Simulation summary

ScYGaN3 (P3m1)
functional: DFT-PBEsol
elastic constant C13: 100.2 GPa
elastic constant C33: 378.1 GPa
elastic constant C44: 79.19 GPa
polycrystalline Poisson's ratio ν (Hill average): 0.319
longitudinal sound speed in the polycrystalline material: 7.180 km/s
shear sound speed (polycrystalline): 3.705 km/s